First-principles data

- Pd7Cu4Ga in P-3m1, (10-10) slab, 3.7 Å thick film: GGA-PBEsol density of states within about 0.2 eV of the Fermi energy 0.717 states/eV per atom
- YNiIn in P-62m, (10-10) slab, 19.1 Å thick film: WC density of states within about 0.2 eV of the Fermi energy 0.834 states/eV per atom
- YTi6Sn4 in R-3m, (10-11) surface, 9.6 Å film: r²SCAN density of states within about 0.2 eV of the Fermi energy 1.084 states/eV per atom
- Fe5Ir in Cmmm: HISS density of states within about 0.2 eV of the Fermi energy 0.294 states/eV per atom, spin polarization around the Fermi energy -38.36 %, largest on-site spin moment 3.131 Bohr magnetons
- Fe3Pt2Ni in C2/m, (010) surface, 7.9 Å film: HSE density of states within about 0.2 eV of the Fermi energy 0.324 states/eV per atom, spin polarization around the Fermi energy 5.61 %, largest on-site spin moment 3.513 Bohr magnetons
- Ta4In in C2/m: r²SCAN density of states within about 0.2 eV of the Fermi energy 0.855 states/eV per atom
- ZrIrNiAl in F-43m, (110) slab, 4.4 Å thick film: GGA-PBEsol density of states within about 0.2 eV of the Fermi energy 0.871 states/eV per atom
- Ag2Al3 in R-3m, (10-11) slab, 7.6 Å thick film: WC density of states within about 0.2 eV of the Fermi energy 0.345 states/eV per atom
- MnCo4Ni4, (100) film, about 11 Å thick (on the ordered crystal's own axes): HSE density of states within about 0.2 eV of the Fermi energy 0.228 states/eV per atom, spin polarization around the Fermi energy -3.42 %, largest on-site spin moment 3.834 Bohr magnetons
- Nb3Au in P4/mmm, (110) slab, 7.1 Å thick film: HISS density of states within about 0.2 eV of the Fermi energy 0.642 states/eV per atom
- Rh2Ni3 in Immm: r2SCAN+rVV10 density of states within about 0.2 eV of the Fermi energy 0.961 states/eV per atom, spin polarization around the Fermi energy -62.06 %, largest on-site spin moment 0.944 Bohr magnetons
- Mn2CoSn in F-43m, (110) slab, 6.3 Å thick film: HSE density of states within about 0.2 eV of the Fermi energy 0.193 states/eV per atom, largest on-site spin moment 4.179 Bohr magnetons
- MnFeSi2 in P21, (100) slab, 8.9 Å thick film: r²SCAN density of states within about 0.2 eV of the Fermi energy 0.568 states/eV per atom, spin polarization around the Fermi energy -37.40 %, largest on-site spin moment 3.253 Bohr magnetons
- Pd5Zn in P-62m, (10-10) slab, 4.1 Å thick film: GGA-PBEsol density of states within about 0.2 eV of the Fermi energy 1.815 states/eV per atom
- RhCu3 in I4/mmm, (100) slab, 3.7 Å thick film: r²SCAN density of states within about 0.2 eV of the Fermi energy 0.723 states/eV per atom
- TiMo4 in R-3m, (0001) slab, 13.6 Å thick film: r2SCAN+rVV10 density of states within about 0.2 eV of the Fermi energy 0.620 states/eV per atom
- CaAl4 in I4/mmm, (100) surface, 10.7 Å film: PBEsol+D3 density of states within about 0.2 eV of the Fermi energy 0.350 states/eV per atom
- YCu4Zn2 in I4/mmm: GGA-PBEsol density of states within about 0.2 eV of the Fermi energy 0.467 states/eV per atom
- Hf4Pd in I4/mmm: MVS density of states within about 0.2 eV of the Fermi energy 0.786 states/eV per atom
- Sc3PTe in P21/m, (010) slab, 7.8 Å thick film: r2SCAN+SOC density of states within about 0.2 eV of the Fermi energy 0.965 states/eV per atom
- CoFe2Se4 in C2/m: r²SCAN density of states within about 0.2 eV of the Fermi energy 0.547 states/eV per atom, spin polarization around the Fermi energy -12.80 %, largest on-site spin moment 2.076 Bohr magnetons
- YScRuAg in P4mm: HSE density of states within about 0.2 eV of the Fermi energy 0.417 states/eV per atom
- Mo2Zn, (10-10) film, about 12 Å thick ({211} on the underlying cubic axes), with W for the outermost Mo: GGA-PBEsol density of states within about 0.2 eV of the Fermi energy 0.759 states/eV per atom
- Pt4Sn in Imma, (001) slab, 7.3 Å thick film: GGA-PBEsol density of states within about 0.2 eV of the Fermi energy 0.993 states/eV per atom
- TiMoSi4 in C2/m, (100) slab, 13.5 Å thick film: r²SCAN density of states within about 0.2 eV of the Fermi energy 0.493 states/eV per atom
- CuGa2Te4, (101) slab, roughly 10 angstroms thick, using the ordered phase's crystallographic axes: v2-sregTM density of states within about 0.2 eV of the Fermi energy 0.557 states/eV per atom
- V9Ir in C2/m, (010) slab, 6.3 Å thick film: r2SCAN+rVV10 density of states within about 0.2 eV of the Fermi energy 1.290 states/eV per atom
- TiMoAlC in P63mc, (11-20) surface, 6.0 Å film: GGA-PBEsol density of states within about 0.2 eV of the Fermi energy 0.670 states/eV per atom
- MoPt2Cu in P4/mmm: HISS density of states within about 0.2 eV of the Fermi energy 0.386 states/eV per atom, average vF 7.058 10⁵ m/s
- Zr3GeO in Cmcm, (100) slab, 5.3 Å thick film: LDA density of states within about 0.2 eV of the Fermi energy 0.644 states/eV per atom
- SrIrNiSb2 in P4/nmm, (100) slab, 9.1 Å thick film: GGA-PBEsol density of states within about 0.2 eV of the Fermi energy 0.710 states/eV per atom
- Pt2Cu3 in P42/m: LDA (VWN) density of states within about 0.2 eV of the Fermi energy 0.575 states/eV per atom